Calculated properties

Crystal	Symmetry	Case	Theory	Theoretical smallest valence-to-conduction band gap at the same k-point [eV]
(100)-oriented orthorhombic Ca2MgS3 surface	Immm	d_slab = 11.6 Å	DFT (PBEsol)	1.788
Ag2CdGeSe3Te	Cm	(010) surface, 4.2 Å film	HISS	2.833
monoclinic Sr2SbSnP	P21/m	-	OFR2	0.880
(11-20)-oriented rhombohedral AlBiS2 surface	R-3m	d_slab = 5.2 Å	HISS	0.169